- Rb₄InGa₅ (space group Imm2): GGA-PBEsol ΔE_f -0.13 eV/atom
- SrTiF₆ (space group Fm3̄m), vanadium substitutional on Ti, sublattice concentration 1/4: LDA+U computed largest gap near E_F 3.387 eV, computed HOMO-LUMO gap 0.000 eV
- ScZn3InO6 (space group R3m), neutral Zn vacancy (site 3 of 3), 33-atom cell: r2SCAN+rVV10 total magnetic moment per cell 2 μ_B, maximum local spin moment 0.228 μ_B
- Ba₂MgGa₄Al₃ (space group P4̄m2), neutral Mg_Ba center, supercell of 30 atoms: r2SCAN+SOC DOS near E_F (about ±0.4 eV) 0.311 states/eV per atom
- CoPt₂Ni₃ (112̄0) surface (space group P3m1), 6.6 Å thick layer: r²SCAN γ_surf 2.09 J/m2
- Mg6IrPd2 (space group P-3m1), (10-10) surface, 7.9 Å film: r²SCAN (remark: doubtful) DOS near E_F (about ±0.2 eV) 0.393 states/eV per atom
- Co₃Cu₄ (112̄0) surface (space group R3m), 6.2 Å thick layer: GGA-PBEsol computed VBM–CBM gap 0.00 eV
- Ga7As5Sb2 (space group R3m), Zn substituting for Ga (site 6 of 7), 3.57% Zn: optPBE-vdW computed HOMO-LUMO gap 0.000 eV